First-principles data

Task: estimate the r2SCAN and r2SCAN+rVV10 result for TiP2S6 (Fdd2).
Answer: low-frequency dielectric constant 10.1

Q: What does r2SCAN+U give for NiMnSc₂O₆ (P2₁/c) (600 K)?
A: The median phonon mean free path for heat conduction is 8.4 nm, the median phonon group velocity (heat-carrying modes) is 3.9 km/s and the median lifetime of the phonons responsible for heat conduction is 2.0 ps.

Q: What does DFT-r2SCAN give for SrPd₄F₁₂ (Im-3)?
A: The shortest Pd–F bond length is 2.08 Å and the shortest Sr–F bond length is 2.66 Å.

Q: What does DFT-r2SCAN give for ZnZrNb₂O₈ (P2) (remark: signs depend on the cell's orientation)?
A: The electronic contribution to the electro-optic coefficient r43 is -0.04 pm/V, the electronic contribution to the electro-optic coefficient r63 is 0.03 pm/V, the electronic contribution to the electro-optic coefficient r22 is 0.35 pm/V, the electronic contribution to the electro-optic coefficient r61 is -0.25 pm/V, the electronic contribution to the electro-optic coefficient r41 is 0.03 pm/V and the electronic contribution to the electro-optic coefficient r12 is -0.22 pm/V.

Q: What does DFT-r2SCAN give for HfZr3O8 (P-1)?
A: The temperature coefficient of the valence band edge at 300 K (fixed lattice) is 0.33 meV/K, the fixed-lattice zero-point renormalisation of the valence band edge is 268 meV and the electron–phonon renormalisation of the valence band maximum at 300 K with fixed lattice parameters is 320 meV.

Task: estimate the DFT-r2SCAN result for BaGeB₂S₆ (P1).
Answer: average self-force constant of Ba 50 N/m, average self-force constant of Ge 269 N/m, average self-force constant of B 225 N/m and average self-force constant of S 178 N/m

Q: What does r2SCAN+U give for zircon-type CeVO₄ (600 K)?
A: The 50% thermal conductivity accumulation frequency at 100 nm grain size is 69 cm^-1 and the 90% thermal conductivity accumulation frequency at 100 nm grain size is 266 cm^-1.

Q: What does r2SCAN+rVV10 give for telluronevskite (Bi₃TeSe₂)?
A: The √⟨u²⟩ per Cartesian component for Bi at 298 K is 0.128 Å, the √⟨u²⟩ per Cartesian component for Te at 298 K is 0.111 Å and the √⟨u²⟩ per Cartesian component for Se at 298 K is 0.108 Å.